* dangling bond on an As atom bonded to two Ga atoms and one In atom close to the In$_{0.5}$Ga$_{0.5}$As(110)/Al$_2$O$_3$ interface, 1.1 Å into the In0.5Ga0.5As from interface 2, the lower (110) face of In0.5Ga0.5As against Al2O3, total charge -1, reaction: As-H + H in a bond of the channel → bare As + H2: HSE06 (remark: one path at one site in one model; the bonds that change differ from those named; not checked against measurements) energy of the transition state relative to the neutral dangling bond alone, H2 in the gas and an electron at the conduction edge of In0.5Ga0.5As 2.03 eV